| compound | space group | theory | volume per atom [Å³ per atom] |
|---|---|---|---|
| GdCBr | C2/m | r2SCAN+rVV10 | 22.1 |